Calculated properties

formula	system	method	remark	result
bare Ru(0001)	tetrakis(dimethylamido)hafnium adsorbed on a full inhibitor layer of HCOOH (bound by HCOOH → CHO2* + ½ H2; 7.6 per nm²), less one molecule per cell,, 1.57 nm² cell	transition-state theory on rev-vdW-DF2//r2SCAN+rVV10	not checked against measurements; with estimated vibrations	activation energy for molecular desorption from the Arrhenius equation at 250 °C 0.66 eV; log10[k_des,mol (s⁻¹)] at 150 °C 11.2; log10[k_des,mol (s⁻¹)] at 250 °C 12.7
dried amorphous SiO2, with strained, exposed Si and 1.4 free OH per nm²	MoCl5 adsorbed on a full inhibitor layer of aniline (bound by aniline → C6H6N* + H*; 1.4 per nm²), less one molecule per cell,, 1.45 nm² cell	transition-state theory on HSE06-D3(BJ)//r2SCAN+rVV10	not checked against measurements; one patch of a glass that a learned potential made; the slab has a lower form; with estimated vibrations	activation energy for molecular desorption from the Arrhenius equation at 400 °C 1.05 eV; log10[k_des,mol (s⁻¹)] at 250 °C 7.1; log10[k_des,mol (s⁻¹)] at 400 °C 9.4; log10[k_des,mol (s⁻¹)] at 550 °C 10.8